ordered Hf0.5Zr0.5O2 [Pc], substitutional Sc on the Hf site (Sc_Hf), spin state with total moment 1 μB for defect charge 0 and 0 μB for defect charge -1 by HISS (remark: the same atoms are lower as another defect; such values missed their lab check) => emission FWHM at 0 K for electron capture in charge state 0 0.58 eV
HfO2 with the monoclinic P21/c structure and dual cation substitution by Ba (6.25%) and Ta (12.5%), zero pressure, one Hf26Ta4Ba2O64 SQS by HSE06 (remark: not checked against measurements) => calculated E_gap (counting any defect levels) 5.01 eV
tetragonal Hf0.5Zr0.5O2:Sr,W (P42/nmc, 3.12% Sr and 3.12% W relative to all cations), zero pressure, one Hf15Zr15SrWO64 SQS by r²SCAN+rVV10 (remark: this method missed its lab check) => E − E_Pca2_1 30.8 meV per formula unit
free-OH-terminated a-SiO2 with 0.7 HCl/nm² adsorbed (rearranged structure), 1.45 nm² surface cell by rev-vdW-DF2//r²SCAN+rVV10 (remark: a rebuilt layer, which a real surface needn't reach; one patch of a glass that a learned potential made) => change in the vacuum level from the unmodified surface, with potentials aligned deep in the slab 0.03 eV
diamond-cubic Ge [Fd-3m], Al-F pair (Al_Ge–F_i), at the measured lattice, charge -2, C3v symmetry, local vibrational mode: the 2nd highest of 2, 2-fold degenerate by RPBE => harmonic vibrational frequency (64-site supercell, single k-point) 394 cm-1
oxygen diffusion along the Σ=5 (001) twist boundary of face-centred cubic Cu by RPBE (remark: the same calculation in r2SCAN missed its lab check) => energy of substitutional O relative to the lowest-energy O configuration there 0.32 eV, excess energy of O on an interstitial site over the most favorable O configuration there 0.00 eV
gaseous Rh(OH)2Cl by PBE0-D3(BJ)//ωB97X-D3(BJ) => relative energy of the triplet state (singlet taken as zero) 11.7 kJ/mol
Si0.5Ge0.5(100), with OH on each dimer's Si and H on its Ge, on alternate sides of the row, band of the antisymmetric C-H stretch of CH3 bonded to Si (6 modes per cell) at the reacting site after the step O-H* + SiMe3(NMe2) → O-SiMe3* + HNMe2, 1.2 nm² cell by PBEsol (remark: not checked against measurements; one random arrangement of the alloy; the product may have lower forms) => IIR per cell (E ⊥ surface) 5.7 km/mol
(010) surface of NiSi (indexed in Pnma with b as the shortest axis), initially clean, following adsorption of 10.6 nitrogen atoms per nm², 1.13 nm² surface cell by r²SCAN+rVV10 (remark: a rebuilt layer, which a real surface needn't reach; from a provisional projection; the starting surface has a lower form) => ⟨ICOHP⟩_N–Ni for added N bonded to 1 Ni and 3 Si -0.67 eV, avg. N–Ni ICOBI, added N coordinated by 1 Ni and 3 Si atoms 0.11, mean ICOHP of N–Si pairs for added N bonded to 1 Ni and 3 Si -7.31 eV, mean N-Si bond order ICOBI for added N bonded to 1 Ni and 3 Si 0.74
a-Ga-Zn-O (cation ratio Ga:Zn = 1:1), Ga atom (neighbours O at 1.85, 1.87 and 1.91 Å; H at 1.55 Å; nearest metal Ga at 3.09 Å; 1.55 Å from the defect) at interstitial H (charge -1; as H on metal; nearest metals Ga at 1.6 Å, Ga at 2.5 Å, Zn at 2.7 Å, Ga at 2.8 Å and Zn at 3.0 Å) by r²SCAN ΔSCF (remark: not checked against measurements; a learned potential made the glass; usually not the lowest form at this charge; includes a lasting rearrangement of the glass; without the cell's charged background, about 0.2 eV higher per unit of positive charge) => Ga 2p binding energy relative to the average for gallium in the defect-free film -0.17 eV
oxidative addition reaction IrCl(CO)3 + CH3OH → IrH(CH3O)Cl(CO)3 in the gas phase by transition-state theory with Eckart tunneling on PBE0-D3(BJ)//ωB97X-D3(BJ) (remark: the same calculation in ωB97M-V missed its lab check on rates; may be far slower at low pressure) => log₁₀ of the rate coefficient in cm³ molecule⁻¹ s⁻¹ at 100 °C in the high-pressure limit -37.3, log₁₀ of the rate coefficient in cm³ molecule⁻¹ s⁻¹ at 200 °C in the high-pressure limit -32.5, log₁₀ of the rate coefficient in cm³ molecule⁻¹ s⁻¹ at 300 °C in the high-pressure limit -29.2, log₁₀ of the rate coefficient in cm³ molecule⁻¹ s⁻¹ at 400 °C in the high-pressure limit -26.9
perovskite CaTiO3 with 1 Ga and 1 Ta both substituting for Ti per 8 formula units, lowest in energy of the arrangements tried, cell shape and volume relaxed, space group P1 by DD-PBE0 on r²SCAN+rVV10 geometries (remark: not checked against measurements) => calculated E_gap 4.01 eV
a-In-Zn-O (cation ratio In:Zn = 5:1), Zn atom (bonded to 5 O; 3.38 Å from the defect) at an O vacancy holding one H (charge +1; as H on metal; the missing O was bonded to 4 In; nearest metals In at 2.0 Å, In at 2.3 Å, In at 2.5 Å, In at 2.9 Å and Zn at 3.4 Å) by r2SCAN (remark: such values missed their lab check; a learned potential made the glass) => nuclear quadrupole coupling constant C_Q of ⁶⁷Zn 25.4 MHz, quadrupole asymmetry parameter η 0.80
bixbyite In2O3 [Ia-3], Si interstitial defect (Si_i), defect charge +4, conc. 1E20 cm-3, temp. 300 K, relaxation-time approx., w/o free-carrier scattering by r²SCAN + T-matrix and Boltzmann transport (remark: this method missed its lab check on dopants that give free carriers; the defect's scattering is probably a little low) => cut-off frequency below which phonon modes account for 50% of the lattice heat conduction 1.2 THz, phonon MFP at 50% thermal conductivity accumulation 160 nm
reaction Ni(dmap)2* → Ni(CH3N(CH3)CH2C(CH3)O)(dmap)* + H* on Al/Ni-terminated NiAl(110) precovered with 1.8 dmap per nm², 1.64 nm² cell, dmap: 1-dimethylamino-2-propoxide by optB88-vdW//rev-vdW-DF2 (remark: the same calculation in rev-vdW-DF2 missed its lab check on clean surfaces' barriers; the barrier may be too high, as the path starts above the reactants' lowest state; the layer rearranges into a higher form than its reference, and a lower one may exist; the search may have missed a lower arrangement of the layer) => activation energy from the adsorbed reactant 1.57 eV, transition-state energy referenced to the vapour-phase reactant 0.51 eV
the gas-phase dissociative ionization e⁻ + Si(nBu)Cl3 → SiCl3⁺ + nBu + 2 e⁻ by CCSD(T)//ωB97X-D3(BJ) (remark: not checked against measurements) => 0 K thermochemical threshold energy 11.79 eV
freestanding (0001)-oriented film of wurtzite GaN (P63mc, 6 cation layers thick), OH⁻/H⁺ adsorbed on the positive/negative polar surface, 1 of each per 2×2 supercell of area 35 Å² by r²SCAN+rVV10 (remark: not checked against measurements; without spin, though a triplet is lower in r2SCAN+rVV10; it may have no barrier to the lower form; only metastable) => mean metal–ligand bond distance ⟨d⟩ in metal layer 1 numbered from the positive polar face 1.951 angstrom, mean metal–ligand bond distance ⟨d⟩ in metal layer 2 numbered from the positive polar face 1.940 angstrom, mean metal–ligand bond distance ⟨d⟩ in metal layer 3 numbered from the positive polar face 1.943 angstrom, mean metal–ligand bond distance ⟨d⟩ in metal layer 4 numbered from the positive polar face 1.943 angstrom, mean metal–ligand bond distance ⟨d⟩ in metal layer 5 numbered from the positive polar face 1.939 angstrom, mean metal–ligand bond distance ⟨d⟩ in metal layer 6 numbered from the positive polar face 1.911 angstrom
extra Y atom in phosphosilicate glass with one P to eight Si, averaged over cells with only the lowest-energy site of each counted by PBEsol on r²SCAN geometries (remark: not checked against measurements; the glass is a bond-switching model) => (+/3+) transition level above the valence band 1.24 eV, (0/+) donor level above the valence band 4.16 eV
defect complex of C_O and H near the interface of amorphous Al2O3 on amorphous InGa3Zn2O8, depth in a-InGa3Zn2O8 = 1.8 Å, relative to interface 1 by HSE06 (remark: one site in one model) => M_tot (spin) for charge state 0 1 μB, largest atomic Hirshfeld spin population, on C, charge state 0 0.58 μB
bare zinc-blende ZnS(110), Br atom (bonded to Zn of the surface; accepting an H bond from S) of reacted HBr (split into Br (on Zn) and H (on S)), 0.82 nm⁻² coverage by r²SCAN on r²SCAN+rVV10 geometries (remark: other products may be lower) => Br Bader charge (ground state) -0.54 e, QTAIM charge of Br in the presence of the core hole, including the hole's charge 0.12 e, core-hole-induced increase in the adsorbate's Bader electron count (overestimates CT) 0.34
gaseous CH3CF2CH3, name: 2,2-difluoropropane by G0W0@ωB97X-D3(BJ)//ωB97X-D3(BJ) => binding energy of occupied level 7, counted from the highest, with levels of like energy grouped 17.6 eV, binding energy of occupied level 8, counted from the highest, with levels of like energy grouped 18.6 eV
regular silicon–oxygen bond near the interface of amorphous HfO2 deposited on amorphous SiO2 (model 2), 0.7 Å into the amorphous SiO2 from interface 1, total charge 0, reaction: Si-O + H2 → Si-H + H-O by HISS (remark: one path at one site in one model; not checked against measurements) => forward activation energy 2.79 eV, Ea,rev 0.74 eV, reaction energy ΔEr (EFS − EIS) 2.05 eV
bare Ta(110), surface Ta atom (bonded to H and 10 Ta, and to Si of the adsorbate; 0.1 Å above the adsorbate-free surface's top heavy atom; Ta-Ta 2.75 to 3.60 Å, Ta-adsorbate Si 2.50 Å) beside reacted SiH3(NiPr2) (split into C6H14NSi (on Ta) and 3 × H (on Ta)), coverage 0.81 per nm² by PBEsol ΔSCF on r²SCAN+rVV10 geometries (remark: its lab check passed, but had no case like this; other products may be lower) => Ta 4f7/2 core-level binding energy relative to EF (calibrated against one experimental peak) 21.81 eV, EB(Ta 4f7/2) − EB(substrate Ta 4f7/2) 0.25 eV
As2Se3 [C2/m], substitutional Be on the As site (Be_As), at the 4i position with 6 Se nearest neighbours at 2.68 Å on average by r²SCAN+rVV10 => Bader charge of the Be atom in charge state +1 1.63 e, Bader charge of the Be atom in charge state -1 1.63 e